Computed values

## Er3Pt2Ga9 [Immm]
r2SCAN results
shear modulus: 59.4 GPa
Young's modulus E: 149 GPa
ν: 0.26
volumetric mass density: 10 g/cm^3
bulk modulus (K): 101 GPa
universal elastic anisotropy (AU): 0.48

## Pd4PtCu3 [Pmma]
r2SCAN results
interband part of Im ε(ω) at a photon energy of 0.5 eV: 135
interband part of Im ε(ω) at a photon energy of 0.75 eV: 84
interband part of Im ε(ω) at a photon energy of 1 eV: 56
interband part of Im ε(ω) at a photon energy of 1.25 eV: 39
interband part of Im ε(ω) at a photon energy of 1.5 eV: 29
interband part of Im ε(ω) at a photon energy of 2 eV: 19

## C18H10BrFNNiS10 [P1]
r2SCAN+rVV10 results
pressure coefficient of the band gap dE_g/dP: -34.6 meV/GPa
theoretical slope of Eg versus the natural logarithm of volume: 0.39 eV
theoretical change in the smallest direct energy gap per unit volumetric strain: 0.29 eV
bulk modulus (K): 11.2 GPa

## CsNaGeF6 [Pbcm]
r2SCAN results
⟨q_Bader⟩(Cs): 0.95 e
⟨q_Bader⟩(Na): 0.92 e
⟨q_Bader⟩(Ge): 2.80 e
⟨q_Bader⟩(F): -0.78 e

## K2Li2PdO4 [C2/m]
r2SCAN results
E above hull: 0.0 meV/atom
E_coh per atom: 3.69 eV per atom
volumetric mass density: 4.06 g/cm^3

## Ba2TeI2 [P-3m1]
r2SCAN+rVV10 results
electron DOS effective mass: 1.3 m_0
effective density of states for electrons at room temperature: 3.6e+19 per cm³
energy separation between the two lowest conduction bands: 1.61 eV
hole effective mass: 1.5 m_0
hole DOS mass mdh: 1.4 m_0
NV (300 K): 3.9e+19 per cm³

## LaMoO4 [P4/nbm]
r2SCAN+U results
mean Bader atomic volume of lanthanum: 17.7 Å^3
mean Bader atomic volume of molybdenum: 11.0 Å^3
mean Bader atomic volume of oxygen: 13.8 Å^3

## Cd5V3O(PO4)6 [C2/c]
r2SCAN+U results
depth of the other spin channel's band edge below the valence band maximum: 0.71 eV
fully spin-polarised energy range at the bottom of the conduction band: 0.18 eV